We ran transition-state theory on ωB97M-V//r2SCAN+rVV10 on p-toluidine adsorbed on amorphous SiO2 with 4.1 OH/nm² (in-plane cell area 1.45 nm²) (remark: not checked against measurements; one patch of a glass that a learned potential made; the slab has a lower form) and found that its molecular desorption activation energy from the local Arrhenius slope at 250 °C is 1.08 eV, its log10 of the rate coefficient for molecular desorption in s⁻¹ at 150 °C is 5.7, its log10 of the rate coefficient for molecular desorption in s⁻¹ at 250 °C is 8.2, its log10 of the rate coefficient for molecular desorption in s⁻¹ at 350 °C is 9.8 and its log10 of the rate coefficient for molecular desorption in s⁻¹ at 450 °C is 11.0.